B2GP-PLYP-D3(BJ)//ωB97X-D3(BJ) run on the gas-phase dissociative ionization e⁻ + AlH(NCO) → AlH + NCO⁺ + 2 e⁻ (remark: not checked against measurements) finished: 0 K thermochemical threshold energy = 15.68 eV
PBE0-D3(BJ)//ωB97X-D3(BJ) run on the gas-phase dissociative ionization e⁻ + CuCl(vtms) → CuCl⁺ + SiMe3(vinyl) + 2 e⁻, vtms: vinyltrimethylsilane (remark: not checked against measurements) finished: 0 K thermochemical threshold energy = 11.83 eV
ωB97M-V//ωB97X-D3(BJ) run on gas-phase dissociative electron attachment e⁻ + Hdmpd → CH3C(CH)CH3⁻ + CH3CCH2, parent molecule: 2,4-dimethyl-1,3-pentadiene (remark: not checked against measurements) finished: 0 K thermochemical threshold energy = 3.96 eV
r²SCAN-D4//ωB97X-D3(BJ) run on gas-phase dissociative ionization e⁻ + Hf(NH2)(NMe2)3 → Hf(NH2)(NMe2)2 + NMe2⁺ + 2 e⁻ (remark: not checked against measurements; a ground state's spin is unsure; the ion is taken intact, though it has a lower isomer) finished: 0 K thermochemical threshold energy = 12.41 eV
PBE0-D3(BJ)//ωB97X-D3(BJ) run on gas-phase electron-impact dissociative ionization MoClBr + e⁻ → Cl⁺ + MoBr + 2e⁻ (remark: not checked against measurements) finished: 0 K thermochemical threshold energy = 16.84 eV
ωB97M-V//ωB97X-D3(BJ) run on the gas-phase dissociative ionization e⁻ + ZrCl3(StBu) → ZrCl3⁺ + StBu + 2 e⁻ (remark: not checked against measurements) finished: 0 K thermochemical threshold energy = 11.47 eV
PBE0-D3(BJ)//ωB97X-D3(BJ) run on dissociative electron capture by CHF₂CF₂CHF₂ in the gas phase giving CHF₂CF₂ + CHF₂⁻, parent molecule: 1,1,2,2,3,3-hexafluoropropane (remark: not checked against measurements) finished: 0 K thermochemical threshold energy = 3.23 eV
ωB97M-V//ωB97X-D3(BJ) run on reaction CF₂ICF₂I(g) + e⁻ → CF₂ICF₂⁻(g, weakly bound fragment complex) + I(g), parent molecule: tetrafluoro-1,2-diiodoethane (remark: not checked against measurements) finished: 0 K thermochemical threshold energy = -1.04 eV
PBE0-D3(BJ)//ωB97X-D3(BJ) run on gas-phase dissociative ionization e⁻ + HfF4(py) → HfF4 + pyridine⁺ + 2 e⁻, py: pyridine (remark: not checked against measurements) finished: 0 K thermochemical threshold energy = 10.02 eV
ωB97M-V//ωB97X-D3(BJ) run on gas-phase ion-pair formation e⁻ + SnCl4(thf) → SnCl4⁻ + THF⁺ + e⁻, thf: tetrahydrofuran (remark: not checked against measurements) finished: 0 K thermochemical threshold energy = 7.37 eV
ωB97M-V//ωB97X-D3(BJ) run on gas-phase dissociative ionization e⁻ + TeH(OSiMe3) → Te(OSiMe3) + H⁺ + 2 e⁻ (remark: not checked against measurements) finished: 0 K thermochemical threshold energy = 16.01 eV
CCSD(T)//ωB97X-D3(BJ) run on the gas-phase dissociative ionization e⁻ + BCl(NMe2) → B(NMe2)⁺ + Cl + 2 e⁻ (remark: not checked against measurements) finished: 0 K thermochemical threshold energy = 12.06 eV
ωB97M-V//ωB97X-D3(BJ) run on gas-phase dissociative ionization e⁻ + Ru(acac)2(CO)2 → Ru(acac)(CO)2 + acac⁺ (rearranged) + 2 e⁻, acac: acetylacetonato (remark: not checked against measurements) finished: 0 K thermochemical threshold energy = 11.48 eV
ωB97M-V//ωB97X-D3(BJ) run on gas-phase dissociative ionization e⁻ + SiH2(NHtBu)2 → SiH2(NHtBu) + NHtBu⁺ (rearranged) + 2 e⁻ (remark: not checked against measurements) finished: 0 K thermochemical threshold energy = 9.27 eV
PBE0-D3(BJ)//ωB97X-D3(BJ) run on gas-phase electron-impact dissociative ionization PS₂ + e⁻ → S⁺ + PS + 2e⁻ (remark: not checked against measurements) finished: 0 K thermochemical threshold energy = 13.75 eV
CCSD(T)//ωB97X-D3(BJ) run on the gas-phase dissociative ionization e⁻ + SeH(SMe) → Se(SMe)⁺ + H + 2 e⁻ (remark: not checked against measurements; spin-contaminated) finished: 0 K thermochemical threshold energy = 11.22 eV
CCSD(T)//ωB97X-D3(BJ) run on dissociative attachment of a free electron to an isolated ZrO molecule to form Zr⁻ and O (remark: not checked against measurements; some of this molecule's thresholds have a large triples correction; a ground state's spin is unsure; an atom's spin-orbit lowering may be too small) finished: 0 K thermochemical threshold energy = 7.52 eV
r²SCAN-D4//ωB97X-D3(BJ) run on O-atom loss on electron ionization of gaseous YOCl (products: YCl⁺ + O + 2 e⁻) (remark: not checked against measurements) finished: 0 K thermochemical threshold energy = 13.32 eV
r²SCAN-D4//ωB97X-D3(BJ) run on gas-phase ion-pair formation e⁻ + LaHEt2 → LaHEt⁺ + C2H5⁻ + e⁻ (remark: not checked against measurements) finished: 0 K thermochemical threshold energy = 8.02 eV
B2GP-PLYP-D3(BJ)//ωB97X-D3(BJ) run on gas-phase ion-pair dissociation e⁻ + RuCl₂Br → RuCl₂⁺ + Br⁻ + e⁻ (remark: not checked against measurements) finished: 0 K thermochemical threshold energy = 8.41 eV
r²SCAN-D4//ωB97X-D3(BJ) run on the gas-phase dissociative ionization e⁻ + nBu → C2H5⁺ + C2H4 + 2 e⁻, parent molecule: butyl radical (remark: not checked against measurements) finished: 0 K thermochemical threshold energy = 9.27 eV
r²SCAN-D4//ωB97X-D3(BJ) run on gas-phase dissociative electron attachment e⁻ + RhCp(OH2) → Rh(OH2) + Cp⁻ (remark: not checked against measurements; a ground state's spin is unsure) finished: 0 K thermochemical threshold energy = 1.86 eV
r²SCAN-D4//ωB97X-D3(BJ) run on dissociative electron attachment to gas-phase W(PF₃) giving W⁻ + PF₃ (remark: not checked against measurements; includes a large, rough spin-orbit shift; a ground state's spin is unsure) finished: 0 K thermochemical threshold energy = 0.39 eV
ωB97M-V//ωB97X-D3(BJ) run on the gas-phase ion-pair formation e⁻ + GeHI3 → GeHI2⁺ + I⁻ + e⁻ (remark: not checked against measurements) finished: 0 K thermochemical threshold energy = 7.13 eV